DFT results

- CH$_2$OH on Al/Ru-terminated RuAl(110): rev-vdW-DF2 adsorbate O–H bond length 0.98 Å